Computed values

Compound & Symmetry & System & Theory & Result \\
\hline
In4SeS3 & Cm & +0.5% biaxial strain in the (100) plane & r²SCAN+D3(BJ) & maximum distance from S to its first-shell neighbors 2.538 Å; strain component in the direction normal to (100) -0.379 % \\
AlAuS$_2$ & P2/c, No. 13 & +2.25% [001] uniaxial strain & HSE06 hybrid DFT & maximum distance from S to its first-shell neighbors 2.477 Å; mean transverse strain ε$_{trans}$ -0.405 % \\